DFT results

Calculations on KZnBi (P4/nmm) with r2SCAN+rVV10 yield a V/N of 30 A^3/atom.